Simulation summary

MoCrMg2O8 [Amm2, #38]
functional: DFT (PBEsol)
electron effective mass m*: 3.10 mₑ

WSSe [R3m, #160], nanosheet, thickness 1 layer
functional: PBE+D3(BJ)
remark: doubtful
electron effective mass m*: 0.62 mₑ

ordered LiI0.75Cl0.25 [Pm-3m, #221]
functional: rSCAN
electron effective mass m*: 0.39 mₑ

Zr3GeSi2N8 [Pm]
functional: DFT (PBE)
electron effective mass m*: 0.64 mₑ

AlY3O6 [R3, #146]
functional: DFT (PBE)
electron effective mass m*: 0.58 mₑ

2H-molybdenum(IV) telluride, nanosheet, thickness 1 layer
functional: DFT (r2SCAN)
electron effective mass m*: 0.56 mₑ

aluminium trichloride (AlCl3) [C2/m, #12], nanosheet, 2-layer slab
functional: PBE+D3(BJ)
remark: doubtful
electron effective mass m*: 1.29 mₑ

ordered Na0.25Li0.75AlO2 [C2, #5]
functional: DFT (PBEsol)
electron effective mass m*: 0.46 mₑ

Sc2InGaO6 [R3]
functional: r²SCAN+rVV10
electron effective mass m*: 0.48 mₑ

ordered Sn0.25Ge0.75S0.375Se0.625 [Pm, #6]
functional: rev-vdW-DF2
electron effective mass m*: 0.26 mₑ

diantimony triselenide (Sb2Se3) [Pnma, #62]
functional: PBE+D3(BJ)
remark: doubtful: the k-points may have missed a band edge, or a crossing of bands
electron effective mass m*: 0.51 mₑ
measured: electron mass 2.2 m_e

GaIn5Se5S [Cm, #8], nanosheet, 2-layer slab
functional: DFT-LDA
electron effective mass m*: 0.15 mₑ

Li2HCl [R-3m, #166]
functional: DFT (PBEsol)
electron effective mass m*: 0.45 mₑ

GaB3P4 [P-43m, #215]
functional: DFT-LDA
electron effective mass m*: 0.23 mₑ

ordered Al1.5In0.5O3 [Cm, #8]
functional: DFT (PBE)
electron effective mass m*: 0.34 mₑ

ordered Na1.5Li0.5O [Pn-3m, #224]
functional: DFT (PBEsol)
electron effective mass m*: 0.37 mₑ